decomposition of adsorbed SiH2I2 to adsorbed SiHI2 and adsorbed H on silicon-terminated C54 TiSi2(111) with 5.9 preadsorbed iodine atoms per square nanometer, lateral cell area: 1.36 nm²; r2SCAN+rVV10//rev-vdW-DF2 (remark: the same calculation in rev-vdW-DF2 missed its lab check on clean surfaces' barriers; the layer has a lower arrangement that the search missed; the surface itself rearranges; only an estimate, as no saddle converged); ETS − EIS, with the adsorbed reactant as initial state 1.38 eV; saddle-point energy with respect to the gaseous reactant 0.88 eV
wurtzite AlN (P63mc), Mg on Al's site next to Si on Al's site, charge 0, C1 symmetry; PBEsol at r2SCAN's lattice; ⟨d(Si–N)⟩ over 4 N neighbors of the defect Si 1.775 angstrom
dried amorphous SiO2, with strained, exposed Si and 1.4 free OH per nm², surface O atom (bonded to 2 Si, and to Sn of the adsorbate; 0.7 Å below the adsorbate-free surface's top heavy atom) beside intact adsorbed Sn(NMe2)4, coverage 0.69 per nm²; r2SCAN ΔSCF on r2SCAN+rVV10 geometries (remark: its lab check passed, but had no case like this; one small patch, and a learned potential made the glass; the surface is metastable, as it has a lower form); O 1s binding energy (referenced to the vacuum level of the adsorbate-free surface, calibrated to one measured line) 537.12 eV; EB(O 1s) − EB(substrate O 1s) -1.05 eV; O 1s core-level shift excluding final-state screening, relative to the same line of the substrate -0.06 eV; O 1s core-level shift from the substrate line (final-state part only) -0.99 eV
gas-phase ligand exchange TiCpCl3 + Al(CH3)3 → Ti(CH3)Cl3 + Al(CH3)2Cp; r2SCAN-D4//ωB97X-D3(BJ) (remark: not checked against measurements; a lower saddle may exist); relative enthalpy ΔH of the singlet TS in step 1 of 2 at 298 K (separated reactants as zero) 135.0 kJ mol⁻¹
Ge-Ge bond scission of the native-oxide-covered Ge model cluster Ge(OGeH3)(GeH3)2-GeH3 by OH⁻ in water, 3 additional explicit water molecules, 1 M etchant, direct pathway without adduct formation; r2SCAN-D4/SMD//B3LYP-D4 (remark: this method missed its lab check; no saddle was found, so a constrained structure stands in for it); Gibbs free energy of the first transition state (Ge-O bond formation and Ge-Ge bond cleavage) relative to the separated reactants at 25 °C 78.2 kJ mol⁻¹
the first intermediate in the aqueous cleavage of the Si-O bond of Si(NH2)(OH)2-OSiH3 (a cluster model of silicon oxynitride) by HF2⁻ with NH4⁺, 3 further explicit waters, etchant at 1 mol/L, its parts already together, associative path; at this point: adduct; ωB97M-V/SMD//B3LYP-D4; Si-O Wiberg bond order (bond to the leaving group) 0.68; partial charge on the central Si from IAO population analysis 1.90 e; IAO atomic charge on the departing O atom -1.03 e; WBI of the newly formed Si–F bond 0.50
thermal ALD of Ni on Ni(111) using Ni(acac)2 and Zn(C2H5)2, doses: 10 Pa for 2 s then 100 Pa for 10 s, with 5 s purges, acac: acetylacetonate; a mean-field microkinetic model on r2SCAN+rVV10//rev-vdW-DF2 (worse than guessing on published processes) (remark: this model missed its lab check; the model has no sink for the precursor's carbon, so any that stays limits growth; the cycles deposit an excess of the co-reactant's metal, with solid C favoured; the co-reactant alone keeps depositing its own metal); net Ni GPC at 100 °C 0.00 atoms/nm²
amorphous In2O3, reaction In-O + HBr → In-Br + H-O of one molecule with one In-O bond, at one 2.24 Å bond picked as typical, with the attacked In bonded to 6 O, and the leaving O to 4 In at angles of 90°, 110° and 167° to the bond; r2SCAN+rVV10 (remark: a learned potential made the glass; other bonds change too; the molecule falls apart with no barrier; the energy may include a settling of the glass); zero-point vibrational energy correction to the reaction energy (isolated molecule and bare glass as reactants) 0.19 eV
gaseous Fe(CO)4(CNMe), name: tetracarbonyl(methyl isocyanide)iron; G0W0@ωB97X-D3(BJ)//ωB97X-D3(BJ) (remark: not checked against measurements); binding energy of occupied level 1 counted down from the HOMO, degenerate levels counted once 7.5 eV; binding energy of occupied level 2 counted down from the HOMO, degenerate levels counted once 8.8 eV; binding energy of occupied level 3 counted down from the HOMO, degenerate levels counted once 13.2 eV; binding energy of occupied level 4 counted down from the HOMO, degenerate levels counted once 13.6 eV; binding energy of occupied level 5 counted down from the HOMO, degenerate levels counted once 14.1 eV; binding energy of occupied level 6 counted down from the HOMO, degenerate levels counted once 14.4 eV
a single Pt adatom at a close-packed step of Al(100); transition-state theory on PBEsol with r2SCAN+rVV10's prefactor (remark: the same calculation in r2SCAN+rVV10 missed its lab check on barriers; the prefactor is assumed, and may be tenfold off); hopping rate per path along the step edge, at its foot, at 25 °C 0.22 s⁻¹; hopping rate per path along the step edge, at its foot, at 100 °C 99 s⁻¹; hopping rate per path along the step edge, at its foot, at 250 °C 100000 s⁻¹; hopping rate per path along the step edge, at its foot, at 400 °C 4.8e+06 s⁻¹
solid Ni(C12H28NP2STe)2 (C12H28NP2STe has SMILES CC(C)P(=S)(N=P([Te-])(C(C)C)C(C)C)C(C)C), molecular crystal, sp. gr. P-1, Z(primitive) = 1; rev-vdW-DF2 (remark: this method missed its lab check on differences between like compounds; melting and decomposition are ignored; this method overstates metal-organics' vapor pressures, on average over tenfold; this functional's sublimation energies depend on the pseudopotentials); log₁₀[p_vap(300 °C)/Pa] 0.6
amorphous NbN with one added Sn atom, largest interstitial voids as initial sites, relaxed, arithmetic mean over sites; RPBE on r2SCAN geometries (remark: not checked against measurements; a learned potential made the glass; an estimate, as the glass settled further at some sites; the glass settled further at some sites); solution energy relative to bulk Sn 2.16 eV